Simulation summary

compound & case & method & remark & E$_{ads}$ (negative for stable adsorption) [eV] \\
\hline
O$_3$ on the bare GaAs(110) surface & molecularly adsorbed at 0.74 per nm² & HSE06-D3//r2SCAN+rVV10 & the same calculation in r2SCAN+rVV10 missed its lab check; at best metastable, as a reacted form is lower in r2SCAN+rVV10; a bond of the surface opens & -2.15 \\
N$_2$O on TiN(111) with θ(O) = 1 ML in the next N lattice positions and θ(H) = 1/3 ML on top of the O & molecularly adsorbed at 1.08 per nm² & r2SCAN+rVV10 & not checked against measurements; an idealized termination; at best metastable, as a reacted form is lower in r2SCAN+rVV10 & -0.39 \\